Simulation summary

c-diindium trioxide, As_O defect, charge +2, spin 1/2, about C1 symmetry, nucleus: In with 6 O at 2.10 to 2.24 Å, 3.27 Å from the atom with the most spin; DFT-HSE06 (remark: this charge is never the stable one); quadrupolar coupling constant CQ of ¹¹⁵In 175 MHz; electric field gradient asymmetry parameter 0.10; spin density integrated over the atom's Voronoi cell 0.001 electrons; site-projected net spin of s character (PAW sphere) 0.001 electrons; atomic d spin population ρd (PAW sphere) 0.001 electrons